Calculated properties

Calculations on an O atom (bonded to 1 In, 1 Ga and 1 Zn; 1.46 Å from the defect) at interstitial H (charge +1; as a hydroxyl; nearest metals Zn at 2.4 Å, Zn at 2.5 Å, Zn at 2.6 Å, Ga at 2.6 Å and In at 2.6 Å) in a-InGaZnO4 obtained at a quenching rate of 270 K ps⁻¹ with DFT (r2SCAN) (remark: such values missed their lab check; a learned potential made the glass) yield a NQCC C_Q for ¹⁷O of 3.83 MHz and a η_Q of 0.43.